bare Rh(111), reaction C5H5* + H* → CpH (ligand's removal by adsorbed hydrogen; following CpH → C5H5* + H*), 0.99 nm² cell by r2SCAN+rVV10 (remark: not checked against measurements; r2SCAN+rVV10's magnetism here may be an artefact) -> reaction energy to the separated products 3.32 eV, ΔE_r to the adsorbed product state, prior to desorption 0.71 eV, desorption energy of the gas-phase product 2.61 eV
reaction CH2CHCHCH2O* + O* → CH2CHCCH2O* + OH* on the Ru(10-11) surface by RPBE//rev-vdW-DF2 (remark: not checked against measurements) -> reaction energy E_rxn, non-interacting separate adsorbates 0.18 eV
*SiHN(CH3)2 → *N(CH3)2 + *SiH on the Si-terminated (110) facet of Mo5Si3 by rev-vdW-DF2 (remark: not checked against measurements) -> reaction energy E_rxn, non-interacting separate adsorbates -0.31 eV
SiF2N(CH3)2_ads → SiFN(CH3)2_ads + F_ads on silicon-terminated TiSi2(111) with the C54 structure by r2SCAN+rVV10//rev-vdW-DF2 (remark: not checked against measurements) -> reaction energy E_rxn, non-interacting separate adsorbates 0.94 eV
OH-terminated amorphous SiO2 (4.1 OH nm⁻²), reaction [CH2O3S]H* + RuO4 → [CH2O3S]ORuO2(OH)* at a full inhibitor layer of methanesulfonic acid (bound by MeSO3H + OH* → CH3SO3* + H2O; 3.4 per nm²), less one molecule per cell,, lateral cell area: 1.45 nm² by rev-vdW-DF2//r2SCAN+rVV10 (remark: not checked against measurements; one patch of a glass that a learned potential made; the slab has a lower form) -> reaction energy before product desorption, relative to the separated reactants -0.51 eV
reaction WCl5* + H* → WCl4* + HCl* on the W(110) surface by rev-vdW-DF2 (remark: this method puts whole depositions too far uphill) -> reaction energy E_rxn, non-interacting separate adsorbates 1.51 eV
scission of surface-bound CH3C(CH3)NCCH2 into surface-bound CH3C(CH3)NC and CH2 on the Ni/Si termination of NiSi(111) by optB88-vdW//rev-vdW-DF2 (remark: not checked against measurements) -> reaction energy E_rxn, non-interacting separate adsorbates -0.24 eV
elementary step AlH2(N(CH3)3)* → AlH(N(CH3)3)* + H* over the Al/Sc-terminated Al3Sc(111) slab by rev-vdW-DF2 (remark: this method puts whole depositions too far uphill) -> reaction energy E_rxn, non-interacting separate adsorbates -0.03 eV
reaction AlCpI* → Al(Cp)* + I* on Al-terminated γ-TiAl(110) by rev-vdW-DF2 (remark: this method puts whole depositions too far uphill) -> reaction energy E_rxn, non-interacting separate adsorbates 0.10 eV
elementary reaction C2H5* → CH3* + CH2* on the Sc–Si termination of ScSi(010) (indices for a cell with c < a < b) by optB88-vdW//rev-vdW-DF2 (remark: not checked against measurements; the program warned about an electronic state) -> reaction energy E_rxn, non-interacting separate adsorbates 0.60 eV
BHF* → BH* + F* on Mo(111) by optB88-vdW//rev-vdW-DF2 (remark: not checked against measurements) -> reaction energy E_rxn, non-interacting separate adsorbates -0.38 eV
otherwise clean Si(001)-2×1, with its top layer of Ge, reaction SiHCl* → SiCl* + H* (decomposition of an adsorbed fragment; the group's H moves to a surface Ge atom that is bonded to its site) bridging neighbouring atoms of two dimers in one row (Ge and Ge), 2.36 nm² cell by HSE06-D3(BJ)//r2SCAN+rVV10 (remark: not checked against measurements; a state with two lone dangling bonds may have a lower, spin-polarized form; the initial surface has a lower form) -> energy change of the reaction 0.07 eV
CH3CH(CH3)NC(CH3)O* → CH3CH(CH2)NC(CH3)O* + H* on Co(0001) by RPBE//rev-vdW-DF2 (remark: not checked against measurements) -> reaction energy E_rxn, non-interacting separate adsorbates 0.31 eV
H loss from cyclic CH2CH2CH2CHCH* to cyclic CH2CH2CHCHCH* and adsorbed H on Si-terminated Mo3Si(110) by r2SCAN+rVV10//rev-vdW-DF2 (remark: not checked against measurements) -> reaction energy E_rxn, non-interacting separate adsorbates 0.26 eV
Ir(111) + 3.9 Cl nm⁻² (terrace), etch step *IrCl3 + *Cl → IrCl4(g) (the Ir is an adatom, and takes Cl from the terrace), lateral cell area of 1.02 nm² by rev-vdW-DF2//r2SCAN+rVV10 (remark: not checked against measurements) -> reaction energy with the products still adsorbed 0.31 eV, reaction energy to the adsorbed product in its lowest form found -0.11 eV
the reaction Ta(CH3O)2(NH3)* → Ta(CH3OH)(CH3O)(NH2)* on N-terminated ε-TaN(10-11) by RPBE//rev-vdW-DF2 (remark: this method puts whole depositions too far uphill) -> reaction energy E_rxn, non-interacting separate adsorbates 0.40 eV
Si(111) with every top Si atom bearing a single F, etch step (*Si)2SiF2 → the surface without it + SiF2(g) (SiF2 leaving; once the site has reacted with 1 F2), lateral cell area of 1.15 nm² by r2SCAN+rVV10 (remark: not checked against measurements; an adsorbed atom starts beneath the surface; other bonds change too) -> reaction energy with the products still adsorbed 2.44 eV
reaction AlH(CH3)2* + RhCl3* → AlH(CH3)2Cl* + RhCl2* on the Al/Rh-terminated RhAl(110) surface by r2SCAN+rVV10//rev-vdW-DF2 (remark: this method puts whole depositions too far uphill; a bond is so stretched that an adsorbate may be little more than its pieces) -> reaction energy E_rxn, non-interacting separate adsorbates -0.98 eV
the reaction Mo(OH)N* + H* → MoN* + H2O* on Mo/N-terminated β-Mo2N(001) by optB88-vdW//rev-vdW-DF2 (remark: this method puts whole depositions too far uphill) -> reaction energy E_rxn, non-interacting separate adsorbates 1.56 eV
OH-terminated amorphous HfO2 (6.7 OH nm⁻²), reaction Hf(MeCp)2Me2 → Hf(MeCp)2Me* + Me* (Hf(MeCp)2Me2 = dimethylbis(methylcyclopentadienyl)hafnium), lateral cell area: 1.19 nm² by HSE06-D3(BJ)//r2SCAN+rVV10 (remark: not checked against measurements; one patch of a glass that a learned potential made; other bonds change too) -> E(adsorbed products) − E(separated reactants), with the surface annealed -1.38 eV
SiClCH2CHCH2* → CH2CHCH2* + SiCl* on Si-terminated IrSi(011) (b < a < c) by optB88-vdW//rev-vdW-DF2 (remark: not checked against measurements) -> reaction energy E_rxn, non-interacting separate adsorbates 0.19 eV
reaction Al(C2H5)(Cp)* → Al(Cp)* + C2H5* on Al-terminated Al3Ti(110) by optB88-vdW//rev-vdW-DF2 (remark: this method puts whole depositions too far uphill) -> reaction energy E_rxn, non-interacting separate adsorbates 0.02 eV
OH-terminated amorphous Al2O3 (7.2 OH nm⁻²), reaction O-H* + MoCl5 → O-MoCl4* + HCl at a full inhibitor layer of pyrrole (bound by pyrrole + OH* → C4H4N* + H2O; 2.7 per nm²), less one molecule per cell,, lateral cell area: 1.11 nm² by rev-vdW-DF2//r2SCAN+rVV10 (remark: not checked against measurements; one patch of a glass that a learned potential made; the separated products may be too high; the slab has a lower form) -> ΔE_r for non-interacting reactants going to non-interacting products -0.86 eV
clean Cu(111), reaction Ru(EtCp)2 → C14H17Ru* + H* (by C-H scission; Ru(EtCp)2 = bis(ethylcyclopentadienyl)ruthenium) at a full inhibitor layer of acetylacetone (enol) (bound by Hacac → C5H7O2* + ½ H2; 2.7 per nm²), lateral cell area: 1.48 nm² by rev-vdW-DF2//r2SCAN+rVV10 (remark: not checked against measurements; the inhibitors move aside, over an unknown barrier) -> reaction energy before product desorption, relative to the separated reactants 0.85 eV